DFT results

Sn4S5Te3, sheet / PBE / electronic density of states near the Fermi level (within about 0.4 eV) 0.194 states/eV per atom
AlSb (P1), neutral H interstitial, 30-atom cell / PBE / electronic density of states near the Fermi level (within about 0.4 eV) 0.421 states/eV per atom
Zr<sub>2</sub>CS MAX phase (P6<sub>3</sub>/mmc) / r2SCAN / electronic density of states near the Fermi level (within about 0.4 eV) 0.205 states/eV per atom
L12 Pt3Ni (Pm-3m), neutral Ni vacancy, 32-atom cell / r2SCAN / electronic density of states near the Fermi level (within about 0.4 eV) 1.129 states/eV per atom / spin polarisation of the electronic states near the Fermi level -6.13 % / largest local magnetic moment (spin contribution) 1.152 μ_B